Simulation summary

Crystal & Case & Theory & Remark & Stable charge state at the a-InGaZnO4 VBM [e] & Stable charge state with the Fermi level at the conduction band minimum of a-InGaZnO4 [e] \\
\hline
C on O's site near the interface of amorphous SiO2 on amorphous InGaZnO4 (model 2) & 3.4 Å into the amorphous InGaZnO4 from interface 2 & r²SCAN & one site in one model; shallow levels aren't counted; includes a wider rearrangement of the stack; its depth differs with its charge & 6 & 4 \\